Simulation summary

a-Si3N4 with 4.3 NH2/nm² and 4.3 NH/nm², reaction [C4H11N]* + MoO2Cl2 → [C4H11N]·MoO2Cl2 at a full inhibitor layer of butylamine (bound by BuNH2 → C4H11N*; 1.7 per nm²), 1.16 nm² supercell / optB88-vdW//r2SCAN+rVV10 (remark: not checked against measurements; an unconfirmed saddle; its edge-sharing tetrahedra may be unusually reactive; one patch of a glass that a learned potential made; the slab has a lower form) / apparent activation energy relative to the separated reactants -1.15 eV / E_a from the adsorbed state 0.70 eV
amorphous SiO2 with 4.1 OH per nm², reaction [C7H17NO2Si]H* + Hf(NMe2)4 → [C7H17NO2Si]Hf(NMe2)3* + HNMe2 (Hf(NMe2)4 = tetrakis(dimethylamido)hafnium) at a full inhibitor layer of (3-aminopropyl)triethoxysilane (bound by APTES + H* → SiC7H18NO2* + C2H6O; 1.4 per nm²), 1.45 nm² cell / ωB97M-V//r2SCAN+rVV10 (remark: not checked against measurements; a higher saddle may lie on the way; one patch of a glass that a learned potential made; the slab has a lower form) / apparent activation energy relative to the separated reactants -0.21 eV / E_a from the adsorbed state 0.66 eV
bare Ru(0001) surface, reaction [C6H6N]* + AlMe3 → Me* + [C6H6N]AlMe2* (AlMe3 = trimethylaluminium) at a full inhibitor layer of aniline (bound by aniline → C6H6N* + ½ H2; 1.9 per nm²), 1.57 nm² supercell / optB88-vdW//r2SCAN+rVV10 (remark: not checked against measurements; a higher saddle may lie on the way; from a constrained structure, not a true saddle) / apparent activation energy relative to the separated reactants -1.06 eV / E_a from the adsorbed state 0.41 eV
non-crystalline HfO2 with 6.7 surface OH groups per square nanometer, reaction Hf(NMe2)4 → HfC8H24N4(H)* (in which the surface's O-H bond parts, with what it took from the surface in brackets; Hf(NMe2)4 = tetrakis(dimethylamido)hafnium) at a full inhibitor layer of acetylacetone (enol) (bound by Hacac + OH* → C5H7O2* + H2O; 3.3 per nm²), less one molecule per cell,, 1.19 nm² supercell / optB88-vdW//r2SCAN+rVV10 (remark: not checked against measurements; from a constrained structure, not a true saddle; one patch of a glass that a learned potential made; the top may be a constrained point on the way into the layer) / apparent activation energy relative to the separated reactants -0.55 eV / ΔE‡ shift of the TS level by the inhibitor (inhibited − uninhibited, best site on each) 1.72 eV
non-crystalline Al2O3 with 7.2 surface OH groups per square nanometer, reaction [C6H6N]* + MoCl5 → Cl* + [C6H6N]MoCl4 at a full inhibitor layer of aniline (bound by aniline + OH* → C6H6N* + H2O; 4.5 per nm²), 1.11 nm² supercell / HSE06-D3(BJ)//r2SCAN+rVV10 (remark: not checked against measurements; a higher saddle may lie on the way; from a constrained structure, not a true saddle; one patch of a glass that a learned potential made; the constraint may raise the top; the slab has a lower form) / apparent activation energy relative to the separated reactants 1.68 eV
bare W(110), reaction HfCp(OMe)3 → C8H13HfO3* + H* (by C-H scission; HfCp(OMe)3 = (cyclopentadienyl)trimethoxohafnium) at a full inhibitor layer of acetic acid (bound by AcOH → C2H3O2* + ½ H2; 7.4 per nm²), less one molecule per cell,, 1.48 nm² cell / rev-vdW-DF2//r2SCAN+rVV10 (remark: not checked against measurements) / apparent activation energy relative to the separated reactants 1.62 eV / E_a from the adsorbed state 1.82 eV / ΔE‡ shift of the TS level by the inhibitor (inhibited − uninhibited, best site on each) 4.29 eV
TiN (100), bare, reaction [C4H7O]* + MoF6 → F* + [C4H7O]MoF5* at a full inhibitor layer of butanal (bound by butanal → C4H7O* + ½ H2; 5.6 per nm²), less one molecule per cell,, 1.78 nm² supercell / r2SCAN+rVV10 (remark: not checked against measurements; a lower path may exist; from a constrained structure, not a true saddle; the top may be a constrained point on the way into the layer) / apparent activation energy relative to the separated reactants -1.41 eV
organosilicate glass (SiCOH) with CH3/Si = 2/3 (Si27C18O45H54 model), reaction Si-O + CH3OH → Si-OCH3 + H-O of one molecule with one Si-O bond, lowest located in a site search for this bond type / r2SCAN on r2SCAN+rVV10 geometries (remark: barely checked against measurements; the glass is a bond-switching model; probably about 0.2 eV too low, to judge by coupled cluster on molecules) / transition-state energy relative to the gas-phase molecule and pristine glass 1.03 eV